Ru(acac)2(CO)2 adsorbed on Ru(10-15) precovered with 5.9 CO per nm² (1.69 nm² cell, acac: acetylacetonate) was studied in optB88-vdW//rev-vdW-DF2 (remark: the same calculation in rev-vdW-DF2 missed its lab check on clean surfaces; an adsorbed state may be short-lived; it binds differently on the clean surface), where its adsorption energy difference from the bare surface (positive if weaker) equals 0.68 eV.